Calculated properties

Task: estimate the r2SCAN+rVV10 result for W₂HgAs (#129).
Answer: density 14.09 g/cm3, decomposition energy (negative if stable) 110 meV atom⁻¹, cohesive energy 5.09 eV per atom and density of states at the Fermi level 0.37 per eV per atom

Task: estimate the r2SCAN+rVV10 result for ZnFe₂Se₄ (#82).
Answer: density 5.04 g/cm3 and cohesive energy 3.64 eV per atom